DFT results

| formula | space group | case | functional | remark | result |
|---|---|---|---|---|---|
| Cl6 Fr2 Pt1 | Fm-3m | - | HSE | - | calculated largest eigenvalue gap in the neighborhood of the Fermi level 3.478 eV; calculated energy gap between occupied and unoccupied states 3.478 eV |
| ordered Cd$_{0.2}$Mg$_{0.2}$Zn$_{0.6}$O | P1 | - | r²SCAN | - | calculated electronic band gap 1.27 eV |
| Pu$_2$Pt | Pnma | (001) slab, d$_{slab}$ = 9.2 Å | GGA-PBEsol | - | E$_{surf}$ 1.19 J/m² |
| ZrCoCu$_2$ | I4/mmm | $\mathrm{Co_{Cu}}$ (q = 0), 36 atoms per supercell, pure elements as reference | HSE | doubtful: it includes the strain energy of another functional's geometry | E$_f$ 0.67 eV |
| Zr4CN3 | P4/mmm | (110) surface, 4.6 Å film | r²SCAN | - | E$_{surf}$ 1.67 J/m² |
| ZrAuGaSn | Pmmm | - | optB86b-vdW | - | N(E) within ~0.4 eV of E$_F$ 0.454 states/eV per atom |
| Ba$_3$Mg$_2$ | P4/mmm | (110) slab, d$_{slab}$ = 12.1 Å | HSE | doubtful: it includes the strain energy of another functional's geometry | E$_{surf}$ 0.37 J/m² |
| Hf$_5$VRu$_4$ | P4/mmm | - | PBEsol+DMFT | not the ground state | largest persistent d-electron local moment in the paramagnet 1.911 μB; largest instantaneous d-shell magnetic moment 2.526 μB |
| CaTiNbIr$_2$ | I$\bar{4}$m2 | $\mathrm{Ba_{Ca}}$, site fraction 1/5 | r2SCAN+SOC | doubtful: it includes the strain energy of another functional's geometry | substitutional energy 1.02 eV |
| TiS2 | P63mc | sheet, 1 layer | HSE06+D3 | - | calculated min. direct gap 1.175 eV |
| beta-sodium gallate | - | (010) slab, d$_{slab}$ = 7.2 Å | HSE | - | ionisation energy 6.81 eV |
| Hg$_2$PoTe | P4/mmm | $\mathrm{Ag_{Po}}$, site fraction 1/8 | r²SCAN | - | N(E) within ~0.4 eV of E$_F$ 0.498 states/eV per atom |
| K$_4$CuAgSbBi | Cm | - | r²SCAN | - | E$_{form}$ -0.41 eV/atom |
| ordered Mg$_{0.5}$Hg$_{0.25}$Zn$_{0.25}$Te | Pm | $\mathrm{Bi_{Te}}$ (next to 1 Hg, 1 Mg and 2 Zn), site fraction 1/16 | AM05 | - | substitutional energy 1.83 eV |
| RbInPo | Cmcm | (001) slab, d$_{slab}$ = 8.3 Å | HSE | - | ionisation energy 3.73 eV |
| Hf$_2$Ge | I4/mcm | (101) slab, d$_{slab}$ = 6.1 Å | DFT-LDA | doubtful: it includes the strain energy of another functional's geometry | E$_{surf}$ 2.41 J/m² |
| LaSc$_2$Ga$_4$ | Immm | (100) slab, d$_{slab}$ = 8.1 Å | r2SCAN+SOC | - | work function φ 3.72 eV |
| Hf$_2$TaSe$_6$ | - | $\mathrm{Hf_{Ta}}$ (q = 0) in a sheet, supercell of 36 atoms | r²SCAN | - | N(E) within ~0.4 eV of E$_F$ 0.328 states/eV per atom |
| VMo$_2$TaS$_8$ | P$\bar{6}$m2 | $\mathrm{Vac_{S}}$ (q = 0) (site 1 of 4), supercell of 36 atoms | rVV10 | - | average outward relaxation of the first-neighbor shell around the defect 0.034 Å; largest displacement of a host atom 0.048 Å |
| Fe$_2$Co$_2$Ge | R$\bar{3}$m | (0001) slab, d$_{slab}$ = 8.2 Å | MACE-MPA-0 (machine-learned potential) | - | E$_{surf}$ 2.27 J/m² |
| Hf2N | Pnnm | (001) surface, 8.0 Å film | LDA+SOC | - | N(E) within ~0.2 eV of E$_F$ 0.796 states/eV per atom |
| Ti$_2$Nb$_5$Mo | I4/mmm | (100) slab, d$_{slab}$ = 11.4 Å | r2SCAN+D3(BJ)-ATM | - | work function φ 4.60 eV |
| ordered BaMgAuSi$_{0.5}$Ge$_{1.5}$ | C2 | - | GGA-PBEsol | doubtful: it relaxed to a cell whose proportions differ from the given one's by over 8% | E$_{form}$ -0.55 eV/atom |
| Zr6NO | P-31c | B substituting for O, 1 in 4 | DFT-LDA | doubtful: it includes the strain energy of another functional's geometry | substitutional energy 6.10 eV |
| Y$_2$Cu$_6$Al | P$\bar{3}$m1 | - | HSE | - | calculated electronic band gap 0.00 eV |
| ordered Mg$_{0.125}$Cd$_{0.125}$Hg$_{0.75}$S | P$\bar{4}$2m | $\mathrm{Br_{S}}$ (next to 1 Cd and 3 Hg), site fraction 1/16 | r2SCAN+rVV10+SOC | doubtful: it includes the strain energy of another functional's geometry | substitutional energy 0.13 eV |
| Ag3Cu4 | R-3m | Mg substituting for Ag (next to 12 Ag), 8.33% Mg | DFT-LDA | - | N(E) within ~0.4 eV of E$_F$ 0.287 states/eV per atom |
| Al$_2$B$_3$As$_3$Sb$_2$ | C2 | $\mathrm{Sn_{Al}}$ (site 2 of 2), site fraction 1/10 | SCAN+rVV10 | - | N(E) within ~0.4 eV of E$_F$ 0.191 states/eV per atom |
| InGa$_4$AlP$_6$ | Pmm2 | $\mathrm{Al_{Ga}}$ (q = 0) (site 4 of 4), 24 atoms per supercell, pure elements as reference | optB86b-vdW | doubtful: it includes the strain energy of another functional's geometry | E$_f$ -0.48 eV |
| BaZn$_3$Ga | I4mm | (100) slab, d$_{slab}$ = 9.0 Å | PET-MAD-S 1.6 (machine-learned potential) | - | E$_{surf}$ 0.79 J/m² |
| ScZrZn2 | - | (010) film, about 14 Å thick ({110} on the underlying cubic axes) | SOGGA | - | N(E) within ~0.2 eV of E$_F$ 0.906 states/eV per atom |
| TiPtAuCu | I-4m2 | neutral Au vacancy, 32-atom cell | vdW-DF | - | N(E) within ~0.4 eV of E$_F$ 0.693 states/eV per atom |